Computed values

the reaction Ir(EtCp)(cod)* → Ir(cyclo[C(CHCH3)CHCHCHCH])(cod)* + H* on Ir(111) precovered with 7.4 O per nm², 1.61 nm² cell, cod: 1,5-cyclooctadiene by r2SCAN+rVV10//rev-vdW-DF2 (remark: the same calculation in rev-vdW-DF2 missed its lab check on clean surfaces' barriers) -> ETS relative to the gas-phase reactant -0.33 eV
elementary step CH3C(O)CHO* + * → CH3C(O)CO* + H* on Cu(111) by RPBE//rev-vdW-DF2 -> ETS relative to the gas-phase reactant 1.11 eV